HfO₄Zr (#2), K_Hf defect, atomically ordered alloy, growth limit most favourable to defect formation, potassium and hafnium chemical potentials of -2.19 and -9.21 eV, respectively, measured from the elements by r2SCAN with HSE06 band edges (remark: not checked against measurements) => energy of formation for net charge +1 with the electron chemical potential at the VBM 4.83 eV, energy of formation for net charge -1 with the electron chemical potential at the VBM 7.24 eV, energy of formation for net charge -3 with the electron chemical potential at the VBM 10.29 eV, formation energy with the Fermi level at midgap 2.22 eV